{"formula": "tetragonal lead tantalum oxide PbTa2O6", "sg": "P4/mmm", "xc": "hybrid DFT (HSE06)", "bulk modulus B0 [GPa]": 225}
{"formula": "Ir8Cu", "sg": "I4/mmm", "xc": "DFT (PBEsol)", "bulk modulus B0 [GPa]": 351}
{"formula": "rhombohedral B2GaLaO6", "sg": "R-3", "xc": "DFT (r2SCAN)", "bulk modulus B0 [GPa]": 162}
{"formula": "RhCo4Ni", "sg": "P3m1", "xc": "MACE-MPA-0 (machine-learned potential)", "bulk modulus B0 [GPa]": 203}
{"formula": "rhombohedral Ti2NiAl3 intermetallic", "sg": "R-3m", "case": "lattice parameters set to Hf2NiAl3 values", "xc": "MACE-MPA-0 (machine-learned potential)", "bulk modulus B0 [GPa]": 70}
{"formula": "trigonal Mg2Y3Al intermetallic", "sg": "P-3m1", "case": "lattice parameters set to Mg2Y3In values", "xc": "PET-OMat-S (machine-learned potential)", "bulk modulus B0 [GPa]": 41}
{"formula": "orthorhombic chromium gold nitride Cr2AuN", "sg": "Pmmn", "xc": "PET-OMat-S (machine-learned potential)", "remark": "not the ground state", "bulk modulus B0 [GPa]": 124}
{"formula": "GaSeS", "sg": "P1", "xc": "DFT (PBEsol)", "bulk modulus B0 [GPa]": 26}
{"formula": "hexagonal hafnium manganese carbide HfMnC", "sg": "P-62m", "xc": "PET-OMat-S (machine-learned potential)", "bulk modulus B0 [GPa]": 252}
{"formula": "VCr7", "sg": "P4/mmm", "xc": "DFT (r2SCAN)", "bulk modulus B0 [GPa]": 269}
{"formula": "ZrSc2Pt3Hg3", "sg": "Amm2", "xc": "PET-OMAD-S (machine-learned potential)", "bulk modulus B0 [GPa]": 127}
{"formula": "orthorhombic Mn5Al intermetallic", "sg": "Cmmm", "xc": "PET-OMat-S (machine-learned potential)", "bulk modulus B0 [GPa]": 132}
{"formula": "W5Se2", "sg": "I4/mmm", "xc": "rVV10", "bulk modulus B0 [GPa]": 105}
{"formula": "hexagonal hafnium sulfide HfS", "sg": "P63/mmc", "xc": "hybrid DFT (HSE06)", "bulk modulus B0 [GPa]": 161}
{"formula": "trigonal Fe2Sn intermetallic", "sg": "P-3m1", "xc": "DFT (PBEsol)", "bulk modulus B0 [GPa]": 141}
{"formula": "rhombohedral Sc2CrCo3 intermetallic", "sg": "R-3m", "xc": "DFT (r2SCAN)", "bulk modulus B0 [GPa]": 172}
{"formula": "tetragonal MnFe8Ru3Pd4 intermetallic", "sg": "P4mm", "xc": "DFT (PBEsol)", "remark": "doubtful", "bulk modulus B0 [GPa]": 193}
{"formula": "triclinic barium strontium indium oxide BaSrIn4O8", "sg": "P1", "xc": "MACE-MPA-0 (machine-learned potential)", "bulk modulus B0 [GPa]": 76}
{"formula": "tetragonal titanium aluminum nitride Ti4AlN4", "sg": "I4/m", "xc": "DFT (PBEsol)", "bulk modulus B0 [GPa]": 236}
{"formula": "orthorhombic Co2Pt6Ni intermetallic", "sg": "Fmmm", "xc": "EAM (force field)", "bulk modulus B0 [GPa]": 249}
{"formula": "tetragonal Al4SbSe3", "sg": "I4/mmm", "xc": "DFT (PBEsol)", "bulk modulus B0 [GPa]": 72}
{"formula": "orthorhombic Cd2HgSSe2", "sg": "Imm2", "xc": "DFT (r2SCAN)", "bulk modulus B0 [GPa]": 54}
{"formula": "rhombohedral As6Ga4In3Sb", "sg": "R3m", "xc": "PET-OMat-S (machine-learned potential)", "bulk modulus B0 [GPa]": 51}
{"formula": "Hf2TaRu", "sg": "P4/mmm", "xc": "DFT (r2SCAN)", "bulk modulus B0 [GPa]": 171}